crystal; system; method; distance from H to O (the nearest O) [Å]; stretching force constant between H and O (the nearest O) [eV/Å²]; distance from H to O (the 2nd nearest O) [Å]; stretching force constant between H and O (the 2nd nearest O) [eV/Å²]
baddeleyite-type HfO2; O-site H, threefold-coordinated O site, +1 charge state; PBEsol; 2.42; 1.9; 2.46; 1.8